First-principles data

Task: estimate the PBE0-D3(BJ)/SMD//B3LYP-D4 with no outer waters and a literature proton hydration energy result for the aqueous-phase deprotonation step [MoOF₄(H₂O)] → [MoOF₄(OH)]⁻ + H⁺ (remark: the same calculation in ωB97M-V/SMD missed its lab check; the method's mean absolute error on like measurements is 4.1 log units).
Answer: dissociation constant (pKa, 25 °C) -2.1

Q: What does PBEsol on r2SCAN geometries give for an extra Ga atom in borosilicate glass with four B to 15 Si (charge 0, mean over cells' lowest sites) (remark: not checked against measurements; the glass is a bond-switching model)?
A: The heat of solution relative to bulk Ga is 2.51 eV and the formation energy with μ_Ga set to the energy of an isolated Ga atom is -0.55 eV.

Task: estimate the r2SCAN meta-GGA result for a carbon atom occupying an oxygen lattice site in hafnium dioxide in Pca2₁ (lowest-energy structure taken separately for each charge) (remark: not checked against measurements).
Answer: relaxation volume ΔV_rel of the -1 charge state, Fermi energy at the valence band edge 5.1 Å3 and relaxation volume of the defect with charge -1, electron chemical potential at the CBM 3.3 Å3

Q: What does scalar-relativistic r2SCAN give for an isolated pair of neutral Li and Al atoms (lowest electronic state found, positive if the Al end is positive)?
A: The μ(R = 2 Å) is -3.75 D and the μ(R = 2.2 Å) is -4.10 D.

Q: What does r2SCAN+rVV10//rev-vdW-DF2 give for the N₂H₄* + I* → NH₂NH* + HI* step on the (111) surface of Mo (remark: the same calculation in rev-vdW-DF2 missed its lab check)?
A: The transition-state energy relative to the separately adsorbed reactants is 2.59 eV.

Q: What does PBEsol at r2SCAN's lattice give for a complex of a carbon atom occupying a silicon lattice site and a sulfur atom occupying an oxygen lattice site in alpha-quartz silicon dioxide in P3₂21 (C1 geometry, q = 0)?
A: The average distance between the defect C atom and 3 neighboring O atoms is 1.386 Å.

Task: estimate the PBEsol at r2SCAN's lattice result for Au on Si's site next to C on Si's site in diamond cubic Si in Fd-3m (charge +1, Cs but nearly C3v symmetry, local vibrational mode: the 2nd highest of 2).
Answer: harmonic vibrational frequency (64-site supercell, single k-point) 610 1/cm

Task: estimate the HSE06 hybrid DFT result for a single oxygen vacancy with an added NH unit near the amorphous Al₂O₃/amorphous InGaZnO₄ heterointerface (in the amorphous Al₂O₃, 0.4 Å away from interface 2) (remark: one site in one model; the passivant doesn't stay bonded at the defect).
Answer: total spin moment in charge state +4 2 Bohr magnetons and Hirshfeld spin moment of the N atom carrying the most spin, charge state +4 1.04 Bohr magnetons

Task: estimate the r2SCAN+rVV10 result for CaSnO₃ (structure type: defect pyrochlore) (stress-free, space group Fd-3m) (remark: not checked against measurements; the defect-pyrochlore cell's phonons weren't tested).
Answer: average bond length at the Ca sites 2.463 Å, CN_eff(Ca) 6, average bond length at the Sn sites 2.062 Å and CN_eff(Sn) 6

Q: What does transition-state theory on r2SCAN+rVV10 give for the reaction Mg(C5H5)2(g) + NH2* → NH(MgC5H5)* + C5H6(g) (exchange with a surface group; the two bonds swap partners) at a surface Ga atom on otherwise adsorbate-free Al₀.₂₅Ga₀.₇₅N(101̄0) surface (adjacent N-H group, surface supercell of 1.29 nm²) (remark: not checked against measurements; a higher saddle may lie on the way; crowded by its periodic images; one random arrangement of the alloy; the saddle covers only a later part of the step)?
A: The log₁₀ of the first-order rate constant for crossing the barrier from the start of the path, in s⁻¹, at 700 °C is 4.9, the log₁₀ of the first-order rate constant for crossing the barrier from the start of the path, in s⁻¹, at 900 °C is 6.3 and the log₁₀ of the first-order rate constant for crossing the barrier from the start of the path, in s⁻¹, at 1100 °C is 7.3.

Task: estimate the rev-vdW-DF2 result for the reaction Ni(iPr-dad)2* → Ni(CH3CH(CH3)NCHCHNC(CH3)CH3)(iPr-dad)* + H* on Ni/Si-terminated NiSi(111) (iPr-dad: 1,4-diisopropyl-1,4-diazabutadiene).
Answer: stretched C-H bond length in the TS geometry (bond breaking) 1.48 Å, transition-state imaginary-mode wavenumber with immobile slab atoms, sign dropped 654 1/cm, net adsorbate charge at the transition state from Bader analysis -0.54 e and ΔE_ZPE‡ for the forward reaction -0.18 eV

Task: estimate the LAK on r2SCAN geometries result for an O atom (neighbours Ga at 1.90 Å (which has 3 O), Zn at 1.95 Å (4 O), Zn at 2.00 Å (4 O), Zn at 2.05 Å (4 O); 2.84 Å from the defect) at an O vacancy (charge +1; the missing O was bonded to 1 Ga and 3 Zn; nearest metals Ga at 1.9 Å, Zn at 2.1 Å, Zn at 2.8 Å, Zn at 3.1 Å and Ga at 3.3 Å) in amorphous InGaZnO4 (cooled at 3 K/ps) (remark: a learned potential made the glass; it may ionize in a larger cell; this form is never the stable one in HSE06).
Answer: s-projected atomic spin population (PAW sphere) 0.007 electrons and p-electron spin moment of the atom within its PAW sphere 0.062 electrons

Task: estimate the PBEsol + non-self-consistent spin-orbit coupling on rescaled r2SCAN geometries result for a free-standing 0.77 nm thick (100) film of Ir in Fm-3m (4 atomic layers, with 6.7 H atoms/nm² adsorbed in an ordered layer on the top face, 300 K, current along [011]) (remark: not checked against measurements).
Answer: ballistic-limit G/W 14.9 G₀/nm, ballistic electrical conductance divided by cross-section area 1.50 ×10¹⁵ S/m², conductance per unit cross section relative to bulk in the ballistic limit 0.774, conductivity ratio σ/σ_bulk assuming equal, constant relaxation times 0.455 and ballistic conductance relative to the clean film along the same crystal direction 0.804

Task: estimate the DFT (PBEsol) result for wurtzite AlN with B on 25% of the cation sites, with the dopants confined to every second basal plane (stress-free, Al36B12N48 cell) (remark: the same calculation in HSE06 missed its lab check).
Answer: theoretical E_gap (counting any defect levels) 3.31 eV

Task: estimate the r2SCAN meta-GGA result for YCuSi in P6₃/mmc (structure optimized with r2SCAN).
Answer: Fermi velocity averaged over the Fermi surface 4.45 ×10⁵ m/s

Q: What does rev-vdW-DF2//r2SCAN+rVV10 give for the removal of one surface atom as InCl(g) on Cl-adsorbed InP(110) (θ = 2.7 Cl/nm², initially adsorbate-free surface) (periodic surface cell, 1.47 nm² in area) (remark: not checked against measurements; a rebuilt layer, which a real surface needn't reach; an upper bound)?
A: The E_removal (easiest site found, any ligands from the surface) is 1.93 eV.